Calculated properties

ScFeZnGa4 [P4/mmm, #123] by DFT (r2SCAN) -> spin polarization of the current (negative for minority spin) 0.0 %, minimum directional plasma frequency 3.05 eV, highest Drude plasma frequency along any direction 3.58 eV, bulk resistivity times mean free path, ρ0λ 19.4 10⁻¹⁶ Ω m², resistivity–mean free path product along the most favorable axis 15.8 10⁻¹⁶ Ω m², resistivity–mean free path product along the least favorable axis 21.9 10⁻¹⁶ Ω m²
Ni2BeSi2 [P-3m1, #164] by DFT (PBEsol) -> spin polarization of the current (negative for minority spin) 0.0 %
Nb2NCl2 [R-3m, #166] by DFT (r2SCAN) -> spin polarization of the current (negative for minority spin) 0.0 %, minimum directional plasma frequency 0.74 eV, highest Drude plasma frequency along any direction 4.16 eV, bulk resistivity times mean free path, ρ0λ 14.7 10⁻¹⁶ Ω m², resistivity–mean free path product along the most favorable axis 10.0 10⁻¹⁶ Ω m², resistivity–mean free path product along the least favorable axis 268.8 10⁻¹⁶ Ω m²
AuCu3-type YIn3 by DFT (r2SCAN) -> spin polarization of the current (negative for minority spin) 0.0 %
SrAu2Ga5 [P4mm, #99] by r2SCAN+rVV10 -> spin polarization of the current (negative for minority spin) 0.0 %, rms Fermi velocity 8.48 10⁵ m/s, minimum directional plasma frequency 3.81 eV, bulk resistivity times mean free path, ρ0λ 14.2 10⁻¹⁶ Ω m², resistivity–mean free path product along the most favorable axis 11.5 10⁻¹⁶ Ω m², resistivity–mean free path product along the least favorable axis 26.3 10⁻¹⁶ Ω m²
Li2Al [Cmcm, #63] by r2SCAN+rVV10 -> spin polarization of the current (negative for minority spin) 0.0 %, rms Fermi velocity 8.75 10⁵ m/s, minimum directional plasma frequency 4.62 eV, bulk resistivity times mean free path, ρ0λ 15.9 10⁻¹⁶ Ω m², resistivity–mean free path product along the most favorable axis 12.6 10⁻¹⁶ Ω m², resistivity–mean free path product along the least favorable axis 20.6 10⁻¹⁶ Ω m²
La4RuPb2 [I-42d, #122] by DFT (r2SCAN) -> spin polarization of the current (negative for minority spin) 0.0 %, minimum directional plasma frequency 1.51 eV, highest Drude plasma frequency along any direction 1.55 eV, bulk resistivity times mean free path, ρ0λ 39.7 10⁻¹⁶ Ω m², resistivity–mean free path product along the most favorable axis 39.3 10⁻¹⁶ Ω m², resistivity–mean free path product along the least favorable axis 40.0 10⁻¹⁶ Ω m²
BaSrPt2 [P-6m2] by r2SCAN+rVV10 -> spin polarization of the current (negative for minority spin) 0.0 %, rms Fermi velocity 3.84 10⁵ m/s, minimum directional plasma frequency 1.49 eV, bulk resistivity times mean free path, ρ0λ 81.8 10⁻¹⁶ Ω m², resistivity–mean free path product along the most favorable axis 65.1 10⁻¹⁶ Ω m², resistivity–mean free path product along the least favorable axis 93.8 10⁻¹⁶ Ω m²
PdTa2Se5 [Cmcm, #63] by r2SCAN+rVV10 -> spin polarization of the current (negative for minority spin) 0.0 %, rms Fermi velocity 2.08 10⁵ m/s, minimum directional plasma frequency 0.32 eV, bulk resistivity times mean free path, ρ0λ 185.4 10⁻¹⁶ Ω m², resistivity–mean free path product along the most favorable axis 82.4 10⁻¹⁶ Ω m², resistivity–mean free path product along the least favorable axis 634.9 10⁻¹⁶ Ω m²
La2C2Cl [C2/c] by DFT (r2SCAN) -> spin polarization of the current (negative for minority spin) 0.0 %, minimum directional plasma frequency 0.48 eV, highest Drude plasma frequency along any direction 4.38 eV, bulk resistivity times mean free path, ρ0λ 39.6 10⁻¹⁶ Ω m², resistivity–mean free path product along the most favorable axis 18.5 10⁻¹⁶ Ω m², resistivity–mean free path product along the least favorable axis 945.8 10⁻¹⁶ Ω m²
InNbS2 [P-6m2, #187] by DFT (r2SCAN) -> spin polarization of the current (negative for minority spin) 0.0 %, minimum directional plasma frequency 2.61 eV, highest Drude plasma frequency along any direction 3.45 eV, bulk resistivity times mean free path, ρ0λ 25.7 10⁻¹⁶ Ω m², resistivity–mean free path product along the most favorable axis 22.5 10⁻¹⁶ Ω m², resistivity–mean free path product along the least favorable axis 35.9 10⁻¹⁶ Ω m²
LiCu2Sn [P63/mmc, #194] by r2SCAN+rVV10 -> spin polarization of the current (negative for minority spin) 0.0 %, rms Fermi velocity 10.02 10⁵ m/s, minimum directional plasma frequency 6.03 eV, bulk resistivity times mean free path, ρ0λ 13.5 10⁻¹⁶ Ω m², resistivity–mean free path product along the most favorable axis 13.0 10⁻¹⁶ Ω m², resistivity–mean free path product along the least favorable axis 13.8 10⁻¹⁶ Ω m²
Ca5Zn3 [I4/mcm, #140] by r2SCAN+rVV10 -> spin polarization of the current (negative for minority spin) 0.0 %, rms Fermi velocity 3.38 10⁵ m/s, minimum directional plasma frequency 2.94 eV, bulk resistivity times mean free path, ρ0λ 18.4 10⁻¹⁶ Ω m², resistivity–mean free path product along the most favorable axis 17.4 10⁻¹⁶ Ω m², resistivity–mean free path product along the least favorable axis 20.6 10⁻¹⁶ Ω m²
Y3Se4 [Pm-3m, #221] by r2SCAN+rVV10 -> spin polarization of the current (negative for minority spin) 0.0 %
TiP-type zirconium monoarsenide by r2SCAN+rVV10 -> spin polarization of the current (negative for minority spin) 0.0 %, rms Fermi velocity 4.49 10⁵ m/s, minimum directional plasma frequency 2.36 eV, bulk resistivity times mean free path, ρ0λ 27.3 10⁻¹⁶ Ω m², resistivity–mean free path product along the most favorable axis 23.8 10⁻¹⁶ Ω m², resistivity–mean free path product along the least favorable axis 38.2 10⁻¹⁶ Ω m²
Zr3In [I4/mmm, #139] by DFT (r2SCAN) -> spin polarization of the current (negative for minority spin) 0.0 %